Computed values

r2SCAN with HSE06 band edges run on CuAu-ordered Ga0.5Al0.5As in P-4m2, #115, W_Ga defect, an ordered alloy finished: ZPL (h⁺ capture at q = 0) = 1.14 eV, lattice relaxation energy for hole capture by the 0 charge state = 0.08 eV, spectral width of the emission at T = 300 K (h⁺ capture, initial q = 0) = 0.15 eV
r2SCAN + transition-state theory with a kT/h prefactor run on Si dangling bond back-bonded to three Si atoms near the Si2N2O/Si(001) interface, 1.0 Å into the Si from interface 2, total charge -1, reaction: Si-H + H in a bond of the channel → bare Si + H2 (remark: one path at one site in one model; the bonds that change differ from those named; the products have a lower arrangement; the same calculation in HSE06 missed its lab check) finished: log10 of the backward rate constant in s⁻¹, including ZPE correction, at 125 °C = 3.9, log10 of the backward rate constant in s⁻¹, including ZPE correction, at 400 °C = 7.8
ωB97M-V//ωB97X-D3(BJ) run on gas-phase reaction AsClBr⁻ → AsBr + Cl⁻ (remark: not checked against measurements; a ground state's spin is unsure) finished: dissociation energy at 0 K = 1.40 eV
r2SCAN-D4//ωB97X-D3(BJ) run on gas-phase dissociative electron attachment e⁻ + Co(MeCp)H → Co(MeCp) + H⁻ (remark: not checked against measurements) finished: thermochemical threshold at 0 K = 2.40 eV
rev-vdW-DF2 run on reaction Ru(PhEt)(chd)(g) → Ru(s) + PhEt(g) + C6H6(g) + H2(g), PhEt: ethylbenzene, chd: 1,3-cyclohexadiene (remark: this method missed its lab check, putting depositions too far uphill) finished: ΔE_rxn (electronic) = -0.99 eV, reaction free energy at 200 °C with each gas at 1 bar = -2.66 eV, reaction free energy at 300 °C with each gas at 1 bar = -2.96 eV, reaction free energy at 400 °C with each gas at 1 bar = -3.27 eV
HSE06 on r2SCAN geometries run on amorphous In-Zn-O with In:Zn = 1:2, O atom (bonded to 1 In and 3 Zn; 2.51 Å from the defect) at an O vacancy (charge 0; the missing O was bonded to 2 In and 3 Zn; nearest metals Zn at 2.0 Å, In at 2.0 Å, Zn at 2.1 Å, In at 2.2 Å and Zn at 2.5 Å) (remark: such values missed their lab check; a learned potential made the glass; it may ionize in a larger cell) finished: nuclear quadrupole coupling constant C_Q of ¹⁷O = -1.90 MHz
r²SCAN run on Si2N2O in Cmc21, P on Si's site next to interstitial H, charge 0, atom: O with 1 P at 1.61 Å and 1 Si at 1.65 Å, 1.6 Å from the defect finished: ground-state q_Bader(O) = -1.59 e, defect-induced change in the Bader charge on oxygen = 0.05 e
RPBE ΔSCF on r2SCAN+rVV10 geometries run on bare RuAl(110), C atom (in C4H4S; bonded to H and 2 C, and to Ru of the surface) of reacted thiophene (rearranged), coverage 1.00 per nm² (remark: its lab check passed, but had no case like this; other products may be lower) finished: E_B(C 1s) (E_F = 0, calibrated to one experimental line) = 284.36 eV
one-shot HSE06 on r2SCAN+rVV10 orbitals and geometries run on substrate-free ZrO2 film 5 cation layers thick, cut parallel to the (110) plane of the tetragonal P42/nmc crystal, indexed on a 3.6 × 3.6 × 5.2 Å cell, bare, held to its symmetry (remark: this method missed its lab check; keeps its phase only while its symmetry is held; the k-mesh can miss a band edge) finished: bulk-referenced ionization potential (average of the two surfaces) = 8.81 eV
HSE06 on r2SCAN geometries run on amorphous indium gallium zinc oxide with an atomic ratio of In:Ga:Zn = 1:2:1, Zn atom (bonded to 4 O; 2.42 Å from the defect) at interstitial H (charge +1; as a hydroxyl; nearest metals Zn at 2.4 Å, Zn at 2.5 Å, Zn at 2.7 Å, Ga at 3.1 Å and Ga at 3.1 Å) (remark: such values missed their lab check; a learned potential made the glass) finished: ⁶⁷Zn NMR quadrupolar coupling parameter C_Q = -25.1 MHz
PBEsol on r2SCAN geometries run on an extra Be atom in amorphous Si3N4, charge 0, mean over cells (remark: not checked against measurements; a learned potential made the glass; the guest binds to a flaw of the glass in some cells; a lower path may be missing) finished: barrier to diffuse 10 Å from its lowest-energy site = 3.00 eV
RPBE on r2SCAN+rVV10 geometries run on (001)-oriented ferroelectric BaTiO3 film (P4mm) sandwiched between short-circuited ruthenium-terminated RuAl(001) electrodes, 16 cation planes thick, ending in TiO2 below and BaO above, CsCl-type RuAl strained to fit the film, abrupt single-domain model, polarized toward the top interface (remark: the same calculation in HSE06 missed its lab check; the electrode is strained by up to 5.9%; carriers spilled into the film in r2SCAN+rVV10, so barriers and fields reflect a pinned band edge, not the interface) finished: electron Schottky barrier height with polarization pointing away from the interface = 0.49 eV, n-type SBH (polarization into the interface) = -0.15 eV, E_F − E_V at the interface that the polarisation points away from = 1.40 eV, Φ_p (P pointing toward the interface) = 2.04 eV
HSE06-D3//r2SCAN+rVV10 run on C2H2 adsorbed on Si(100)-(2×1), with one OH and one H on each dimer, and every OH on the same side of the row, coverage 0.85 per nm², reacted: 2 of its C on 1 Si, inserted into a surface bond, and in the surface 1 Si-Si bond opened (remark: not checked against measurements; other products may be lower) finished: reactive adsorption energy relative to the gas-phase molecule (negative = exothermic) = -2.25 eV
DFT-LDA run on orthorhombic Pca2_1 HfO2 with La and Al on 3.12% and 3.12% of the cation sites and compensating V_O on 1.56% of the O sites, stress-free, one quasi-random Hf30LaAlO63 cell, single domain, axis 1 the long one and 3 along the polarization as counted from fluorite (remark: not checked against measurements) finished: C44 = 92 GPa, C55 = 92 GPa, C66 = 129 GPa
HSE run on Si dangling bond (backed by three O) with added F near the interface of SiO2 on Si(001) (model 4), 3.8 Å into the amorphous SiO2 from interface 1 (remark: one site in one model; the site was built around H, so may be tight; a lower structure may be missing; not checked against measurements) finished: binding energy (positive if bound) relative to interstitial F 6.4 Å into the amorphous SiO2 (Fermi level at the VBM of Si) = 3.59 eV, binding energy (positive if bound) relative to interstitial F 6.4 Å into the amorphous SiO2 (Fermi level at mid-gap of Si) = 3.59 eV, binding energy (positive if bound) relative to interstitial F 6.4 Å into the amorphous SiO2 (Fermi level at the CBM of Si) = 3.59 eV
r²SCAN run on As substituting for Si at the coincidence interface of tetragonal MoSi2(110) with β-Si3N4(0001), one solute atom per 0.53 nm², matched at 3:1 surface cells, rotated by 29.9°, Si3N4 strained by 3.1% and 2.8% (remark: not checked against measurements; an idealized interface, with no sites tried inside the Si3N4) finished: E_seg at the most stable segregation site, relative to a substitutional site in bulk MoSi2 (negative if bound) = -0.98 eV
scalar-relativistic Hartree-Fock run on isolated Rh⁰–Bi⁰ atom pair, lowest electronic state found, relative to the separate atoms (remark: not checked against measurements; lacks spin-orbit coupling, which matters here) finished: pair potential V(r) at r = 2 Å = 4.909 eV, pair potential V(r) at r = 2.2 Å = 1.884 eV, pair potential V(r) at r = 2.4 Å = 0.478 eV
LAK on r2SCAN geometries run on amorphous In-Zn oxide (In:Zn = 5:1), Zn atom (neighbours O at 1.89, 1.90 and 2.12 Å; nearest metal In at 2.88 Å; 1.79 Å from the defect) at an O vacancy (charge +1; the missing O was bonded to 1 In and 2 Zn; nearest metals Zn at 1.8 Å, In at 2.0 Å, Zn at 2.3 Å, In at 3.1 Å and In at 3.6 Å) (remark: not checked against measurements; a learned potential made the glass; it may ionize in a larger cell; the isotropic part lacks core polarization; this form is never the stable one in HSE06) finished: isotropic ⁶⁷Zn hyperfine coupling constant = 223 MHz, smallest-magnitude principal value of the ⁶⁷Zn hyperfine tensor = 211 MHz, principal ⁶⁷Zn HFCC (middle in magnitude) = 215 MHz, largest-magnitude principal component of the zinc-67 hyperfine interaction = 244 MHz
HSE06 on r2SCAN geometries run on amorphous indium gallium zinc oxide with an atomic ratio of In:Ga:Zn = 1:3:6, O atom (bonded to 3 Ga; 2.71 Å from the defect) at interstitial H (charge -1; as a hydroxyl; nearest metals Zn at 2.5 Å, Zn at 2.6 Å, Zn at 2.7 Å, Ga at 2.8 Å and Ga at 2.8 Å) (remark: such values missed their lab check; a learned potential made the glass; metals trap two of the electrons, and in HSE06 such forms are almost never as stable as charge +1) finished: nuclear quadrupole coupling constant C_Q of ¹⁷O = 5.98 MHz
r2SCAN+rVV10//rev-vdW-DF2 run on SiN(C(CH3)(NCH(CH3)2))(CH(CH3)2) surface species on (100)-oriented, Co/Si-terminated CoSi (remark: the same calculation in rev-vdW-DF2 missed its lab check; the slab's lower magnetic state isn't used) finished: reaction energy of formation from gaseous CH4, NH3, SiH4 and H2 = 5.54 eV
HSE run on C-type Y2O3, V_Y defect, charge +1, spin 1, on the Y site with 6 O at a mean 2.28 Å, about C1 symmetry, nucleus: O with 3 Y at 2.28 to 2.40 Å, with the most spin (remark: the state is in doubt) finished: N_p↑ − N_p↓ in the atom's PAW sphere = 0.690 electrons
r2SCAN+rVV10 run on α-quartz SiO2(0001) with 9.7 geminal silanols per nm², band of the O-H stretch of hydrogen-bonded OH bonded to Si (the lower in wavenumber of 2 such; 7 modes per cell), 1.4 nm² cell (remark: not checked against measurements) finished: infrared intensity I_⊥ (per cell, field perpendicular to the surface plane) = 43 km/mol
HSE06 ΔSCF on r2SCAN+rVV10 geometries run on amorphous InGaZnO4 surface with OH at an areal density of 6.9 nm⁻², In atom (in C10H14InO4; bonded to 4 O, and to 2 O of the surface) of the adsorbed product of the step O-H* + In(acac)3 → O-In(acac)2* + Hacac, coverage 0.86 per nm² (remark: its lab check passed, but had no case like this; one small patch, and a learned potential made the glass; the surface is metastable, as it has a lower form; its calibration, in a metal, may not carry over; the product may have lower forms) finished: In 3d5/2 XPS peak position on a binding-energy scale zeroed at the adsorbate-free surface's vacuum level and calibrated with one measured line = 449.61 eV
vdW-DF2 run on clean (110) surface of molybdenum with adsorbed chlorotrimethylsilane, coverage 0.89 per nm², reacted: split into SiC3H9 (on Mo) and Cl (on Mo), 1 Si-Cl bond opened (remark: the same calculation in r2SCAN+rVV10 missed its lab check; other products may be lower) finished: reactive adsorption energy relative to the gas-phase molecule (negative = exothermic) = -1.30 eV